First-principles data

A surface W atom (bonded to 10 W, and to 3 C of the adsorbate; level with the adsorbate-free surface's top heavy atom) beside reacted thiophene (split into C4H4 (on W) and S (on W)) on clean W(110) surface (surface coverage 0.88 nm⁻²) was studied in RPBE ΔSCF on r2SCAN+rVV10 geometries (remark: its lab check passed, but had no case like this; other products may be lower), where its EB(W 4f7/2) (EF = 0, calibrated to one experimental line) equals 31.21 eV and its tungsten 4f7/2 core-electron binding energy shift (ΔCEBE) from the same level in the substrate equals -0.19 eV. Within RPBE//rev-vdW-DF2, the reaction CH3CH(CH3)NCH* → CH3CH(CH2)NCH* + H* on Al/Co-terminated CoAl(110) (remark: not checked against measurements) is found to have a ΔEr (each adsorbed species calculated separately) of 0.22 eV. Within CCSD(T)//ωB97X-D3(BJ), the OH⁻ + PH fragmentation channel in DEA to gaseous PH(OH) (remark: not checked against measurements) is found to have a thermochemical threshold Eth(0 K) of 1.96 eV. A Ga atom (neighbours O at 1.86, 1.87, 1.88 and 1.92 Å; nearest metal Ga at 2.87 Å; 2.36 Å from the defect) at an O vacancy holding two H (charge +1; as one H on metal and a hydroxyl; the missing O was bonded to 3 Ga; nearest metals Ga at 2.0 Å, Ga at 2.2 Å, Ga at 2.6 Å, Ga at 2.7 Å and Ga at 2.9 Å) in a-Ga₂O₃ was studied in r2SCAN (remark: a learned potential made the glass; this form is never the stable one in HSE06), where its site-projected s spin magnetisation (PAW sphere) equals 0.011 electrons, its np↑ − np↓ within the atomic PAW sphere equals 0.010 electrons and its d-projected spin population within the atomic PAW sphere equals 0.007 electrons. A surface Ti atom (bonded to 5 N, and to O of the adsorbate; 0.1 Å below the adsorbate-free surface's top heavy atom; one of 4 alike) beside intact adsorbed Hf(OMe)4 on bare TiN(100) (coverage 0.86 per nm²) was studied in r2SCAN on r2SCAN+rVV10 geometries, where its ground-state QTAIM charge of Ti equals 1.84 e and its q_Bader(Ti) with the core hole (hole charge included) equals 1.47 e. The reaction N(g) → N(surface) on initially bare Cu(100), after adsorbing 11.8 N per nm² (1.01 nm² cell) was studied in r2SCAN+rVV10 (remark: this method missed its lab check; the slab may be too thin), where its coverage-averaged reaction energy, 0 → this coverage equals -4.23 eV. (Ca, W):Hf₀.₅Zr₀.₅O₂, antipolar orthorhombic Pbca, Ca/(all cations) = 6.25%, W/(all cations) = 6.25% (unstressed, disorder represented by a single Hf₁₄Zr₁₄Ca₂W₂O₆₄ quasirandom cell) was studied in r2SCAN (remark: not checked against measurements), where its pseudocubic lattice parameter, shortest axis equals 5.034 Å, its intermediate pseudocubic lattice parameter equals 5.092 Å and its longest pseudocubic lattice parameter equals 5.246 Å. Within transition-state theory on r2SCAN-D4//PBE0-D3(BJ), the gas-phase reaction Si(nPr)(OMe)3 + HF → SiF(OMe)3 + C3H8 (remark: not checked against measurements; the barrier from the reactants' complex may be much higher) is found to have a log10 of the pseudo-first-order rate constant in s⁻¹ at 100 Pa of co-reactant and 200 °C of -10.7, a log10 of the pseudo-first-order rate constant in s⁻¹ at 100 Pa of co-reactant and 300 °C of -8.4 and a log10 of the pseudo-first-order rate constant in s⁻¹ at 100 Pa of co-reactant and 400 °C of -6.8. Within ωB97X-D3(BJ) (ωB97X-V for some structures), the gas-phase oxidative addition MoCp(CO)(NO) + SiH2Cl2 → MoH(SiHCl2)Cp(CO)(NO) (remark: the bond is only partly broken in the product) is found to have a ΔSr(T = 298 K, P = 1 bar) of -186.0 J/(mol K) and a ΔZPE_rxn of 5.8 kJ/mol. perovskite BaTiO3 with 1 Sc for Ti and 1 Ta for Ti in 8 formula units (lowest arrangement found, stress-free, space group Cm) was studied in r2SCAN+rVV10 (remark: not checked against measurements), where its effective coordination number (ECoN) of Ti equals 5, its largest Ti displacement magnitude u_max from ideal positions equals 0.19 Å, its ⟨Ta–X⟩ bond length equals 1.992 Å, its shortest bond distance involving tantalum equals 1.952 Å, its effective coordination number (ECoN) of Ta equals 6 and its largest Ta displacement magnitude u_max from ideal positions equals 0.05 Å. The open ledge with line direction [112̄] on the (111)-oriented surface of cobalt disilicide (fluorite structure, unreconstructed, full Si-Co-Si trilayer termination, stoichiometric single-layer step on vicinal (132), terrace width 7.5 Å, second most stable edge in PBEsol at midpoint chemical potentials, lowest-coordinated edge atom 5-fold Si) was studied in LDA on rescaled PBEsol geometries (remark: such dipoles came out smaller than the few measured ones), where its step-edge dipole p_step per unit cell along the step (positive if the work function drops) equals 0.258 D. the gas-phase dissociative electron attachment e⁻ + SnCl2(CO) → SnCl(CO) + Cl⁻ was studied in CCSD(T)//ωB97X-D3(BJ) (remark: not checked against measurements), where its thermochemical threshold Eth(0 K) equals 0.40 eV. the C–Re pair (neutral atoms, isolated) (lowest electronic state found, unrestricted calculation) was studied in scalar-relativistic r2SCAN, where its ⟨S²⟩ value at R = 1.1 Å equals 3.76, its ⟨S²⟩ value at R = 1.2 Å equals 3.76, its ⟨S²⟩ value at R = 1.3 Å equals 3.77, its ⟨S²⟩ value at R = 1.4 Å equals 3.78 and its ⟨S²⟩ value at R = 1.5 Å equals 3.79. Within rev-vdW-DF2//r2SCAN+rVV10, Hf(OEt)4 adsorbed on Si0.5Ge0.5(100)-(2×1), with one H on each dimer atom (0.41 intact molecules per nm²) (remark: not checked against measurements; one random arrangement of the alloy; counts from the monomer, though the vapour can be largely dimers; at best metastable, as a reacted form is lower in r2SCAN+rVV10) is found to have an E_ads (negative for stable adsorption) of -0.62 eV. Within ωB97M-V without VV10//ωB97X-D3(BJ), gaseous HfCp (name: (cyclopentadienyl)hafnium) (remark: not checked against measurements) is found to have an orientationally averaged static electronic polarizability of 20.7 Å³. Within HSE06, Ga_Se defect in a free-standing 2H-WSe₂ monolayer (remark: such values missed their lab check) is found to have a double acceptor level (-1/-2) above Ev of 2.57 eV, a double acceptor level (-1/-2) below Ec of -0.49 eV and a (-1/-2) transition level referenced to vacuum of -2.90 eV. Within r2SCAN+rVV10, 3-hexyne adsorbed on β-Si3N4(0001) with 6.0 NH2 and 6.0 NH per nm² (coverage 0.67 per nm², intact) is found to have a net QTAIM charge of the adsorbate of -0.01 e and a VL shift upon adsorption of 0.03 eV. Cleavage through a sheet of Mn on Al sites in the (111) plane of Al (Fm-3m) (3.63 Mn per nm² or 1 per 4 primitive cells of the plane, neutral cell, cut between atomic planes 2.30 Å apart) was studied in PBEsol on rescaled r2SCAN geometries (remark: not checked against measurements), where its relaxed W_sep (total for the two surfaces) equals 2.15 J m-2. Within rev-vdW-DF2//r2SCAN+rVV10, the reaction O-H* + butanal → O-(butanal·H)* on hydroxylated monoclinic ZrO2(-111), with 4.5 bridging OH per nm² (1.33 nm² cell) (remark: not checked against measurements) is found to have an energy change of reaction from isolated reactants to adsorbed products of -0.49 eV. The etch step *Al + *NH + HCl(g) + H2O(g) → *Al-Cl + *NH-H + H2O(g) (HCl splitting its H-Cl bond over Al and NH, with H2O as the proton's relay) on AlN(101̄0) surface with one terminal Al-F bond per top-layer Al and one terminal N-H bond per top-layer N (0.93 nm² surface cell) was studied in HSE06-D3(BJ)//r2SCAN+rVV10, where its theoretical electronic gap of the starting thin slab model, counting surface states equals 6.05 eV, its slab HOMO energy vs. vacuum before the reaction step equals -9.18 eV, its energy of the lowest unoccupied state of the initial slab, referenced to vacuum equals -3.14 eV, its theoretical HOMO–LUMO gap of the thin slab at the transition state, including surface states equals 6.02 eV, its theoretical Eg (thin slab with surface states, after the step, any gaseous product desorbed) equals 6.03 eV and its E_HOMO − E_vac of the slab (after the step, any gaseous product desorbed) equals -9.38 eV. Within PW6B95-D3(BJ)//ωB97X-D3(BJ), the gas-phase reaction MoCl5 + cyclo[NHSiH2NHSiH2] → Mo(cyclo[NSiH2NHSiH2])Cl4 + HCl (second reactant: a molecular model of a silazane ring of two Si; surface modeled: silicon nitride) (remark: not checked against measurements; a structure keeps a stray imaginary mode) is found to have a heat of reaction ΔH at 298 K of -47.7 kJ/mol. The vacancy–F complex (V_Si–F_O) in sinoite (disilicon dinitride oxide) (charge -2, spin 1/2, about C1 symmetry, nucleus: N with 2 Si at 1.68 Å, with the most spin) was studied in r2SCAN on HSE06 geometries, where its quadrupolar coupling constant CQ for nitrogen-14 equals 4.74 MHz and its spin density integrated over the atom's Voronoi cell equals 0.736 electrons. The K–C complex (Kᵢ–C_O) in low quartz (silicon dioxide) (charge -1, C1 symmetry, local vibrational mode: the only one, in a phonon gap) was studied in r2SCAN (remark: its lab check passed, but had no case like this), where its vibrational frequency in the harmonic approximation equals 1030 cm-1. gaseous Al(CF3)Cl2 (name: dichloro(trifluoromethyl)aluminium) was studied in ωB97X-D3(BJ), where its zero-point energy correction equals 0.464 eV, its lowest harmonic vibrational frequency equals 18 cm-1 and its highest harmonic frequency equals 1220 cm-1. Within optB88-vdW//rev-vdW-DF2, an adlayer of vtms on Al-terminated θ-CuAl2(001) (1.83 nm² cell, vtms: vinyltrimethylsilane, SiC5H12) (remark: not checked against measurements; the surface itself rearranges; a forced packing, past saturation) is found to have a ΔE_ads per adsorbate (mean, 3.3 nm^-2, negative = exothermic) of -1.29 eV, a ΔE_ads per adsorbate (mean, 3.8 nm^-2, negative = exothermic) of -0.91 eV and a ΔE_ads per adsorbate (mean, 4.4 nm^-2, negative = exothermic) of -0.17 eV. a single Rh adatom at an Mn-substituted B-type step of Rh(111), with every second edge atom replaced by Mn was studied in transition-state theory on r2SCAN+rVV10 with PBEsol's prefactor (remark: this method missed its lab check on barriers; the adatom is metastable, as it's lower once it enters or rearranges the surface; the added element's arrangement is assumed), where its hop frequency per pathway along the bottom of the step at 25 °C equals 63 s⁻¹, its hop frequency per pathway along the bottom of the step at 100 °C equals 7600 s⁻¹, its hop frequency per pathway along the bottom of the step at 250 °C equals 1.8e+06 s⁻¹ and its hop frequency per pathway along the bottom of the step at 400 °C equals 3.7e+07 s⁻¹. Within PBEsol ΔSCF on r2SCAN+rVV10 geometries, a Br atom (bonded to Hf, and to Mo of the surface; one of 2 alike) of intact adsorbed HfBr4 on bare Mo(110) (coverage 0.89 per nm²) (remark: not checked against measurements; partly dissociated, with a bond stretched by over 18%) is found to have a ΔBE(Br 3d5/2) vs. Br bonded to Hf in HfBr₄(g) (adsorbate-free surface work function Φ added) of -1.92 eV. the (311) twin boundary in MoSi₂ with the C11b structure was studied in RPBE (remark: not checked against measurements), where its work of separation (W_sep) equals 2.42 J m-2. Within r2SCAN, a Ti vacancy in a stack of amorphous SiO2 between TiN(001) electrodes with 1.7 more O per nm² (in the electrode's outer plane at interface 1, at a site bonded to 5 N, 8.6×10¹³ per cm²) (remark: one site in one model) is found to have a minimum N-N distance across the vacant site of 3.08 Å. Within r2SCAN+rVV10, the reaction Ge2H6(g) → GeH3* + GeH3* (dissociative adsorption) at the two atoms of one dimer (bare Si and bare Si) on Si(001) 2×1 surface, H-terminated away from the reaction site, with one Sn atom immediately beneath the site (2.36 nm² surface cell) (remark: not checked against measurements) is found to have an E_ads before reaction (negative = bound) of -0.53 eV and a reaction energy from separated reactants to product of -2.62 eV. The reaction Ge-H* + GeH4 → Ge-GeH3* + H2 on Ge(100)-(2×1), with one H on each dimer atom (1.28 nm² cell, gas at 10 Pa) was studied in transition-state theory on r2SCAN+rVV10 (remark: not checked against measurements; other bonds change too), where its lg(A/s⁻¹), desorption of the gaseous product, T = 250 °C equals 11.7 and its log10 of the first-order rate constant for desorption of the gaseous product in s⁻¹ at 250 °C equals 12.3. the P–Ta pair (neutral atoms, isolated) (lowest-energy state found, classical scattering from the repulsive branch, Ta incident on P at rest, as a function of laboratory energy) was studied in scalar-relativistic r2SCAN (remark: not checked against measurements), where its nuclear stopping cross section at 684 eV equals 678 eV Å², its nuclear stopping cross section at 2053 eV equals 1260 eV Å², its nuclear stopping cross section at 6842 eV equals 2180 eV Å² and its nuclear stopping cross section at 20526 eV equals 3360 eV Å².